DFT results

Li2PbNP (space group P4/mmm)
functional: PBE+D3(BJ)
ΔEf: -0.06 eV atom⁻¹

Cs2DyCuCl6 (space group Fm-3m)
functional: DFT (PBEsol)
ΔEf: -1.85 eV atom⁻¹